Simulation summary

the (110) RhTa2Zr2 surface (space group I4/mmm, #139) (4.7 Å thick layer) was studied in BEEF-vdW, where its density of states within about 0.2 eV of the Fermi level equals 1.317 states/eV per atom.
the (110) AlNb3Ru4 surface (space group P4/mmm, #123) (4.3 Å thick layer) was studied in DFT-PBEsol, where its density of states within about 0.2 eV of the Fermi level equals 0.850 states/eV per atom.
Within DFT-PBEsol, GaIrZr4 (space group I422, #97) is found to have a density of states within about 0.2 eV of the Fermi level of 0.915 states/eV per atom, a shear modulus (Hill average) of 39.57 GPa, a Young's modulus (Hill average) of 108.2 GPa, an elastic constant C11 of 195.1 GPa, an elastic constant C12 of 117.5 GPa and an elastic constant C13 of 106.9 GPa.
the (100) Mg2PtSiSr surface (space group I4mm, #107) (4.4 Å thick layer) was studied in DFT-r2SCAN (remark: doubtful), where its density of states within about 0.2 eV of the Fermi level equals 0.399 states/eV per atom.
Pd5Sn (space group C2/m, #12) was studied in OFR2, where its density of states within about 0.2 eV of the Fermi level equals 0.722 states/eV per atom.
The (110) surface of Hf3TaMn4 (space group P4/mmm) (10.9 Å film) was studied in DFT-PBEsol, where its density of states within about 0.2 eV of the Fermi level equals 1.112 states/eV per atom, its spin polarisation near the Fermi level equals -43.63 % and its largest spin moment on one atom equals 2.362 μB.
Within DFT-PBEsol, CaFeO2Cl (space group C2/m) (remark: not the ground state) is found to have a density of states within about 0.2 eV of the Fermi level of 0.387 states/eV per atom, a spin polarisation near the Fermi level of -54.67 % and a largest spin moment on one atom of 3.119 μB.
Within r2SCAN+rVV10, the (010) surface of TiSi (space group Cmmm) (12.4 Å film) is found to have a density of states within about 0.2 eV of the Fermi level of 0.637 states/eV per atom.
Within DFT-r2SCAN, the (100) Rh2Zr surface (space group Pnma, #62) (11.1 Å thick layer) is found to have a density of states within about 0.2 eV of the Fermi level of 0.781 states/eV per atom.
the (110) MgPt2Ta surface (space group P4/mmm, #123) (8.1 Å thick layer) was studied in DFT-PBEsol, where its density of states within about 0.2 eV of the Fermi level equals 0.667 states/eV per atom.
Within vdW-DF2, Hf3Zn2 (space group P4/mmm) is found to have a density of states within about 0.2 eV of the Fermi level of 0.618 states/eV per atom.
the (11-20) NTiZr2 surface (space group P6_3/mmc, #194) (7.9 Å thick layer) was studied in DFT (LDA), where its density of states within about 0.2 eV of the Fermi level equals 1.052 states/eV per atom.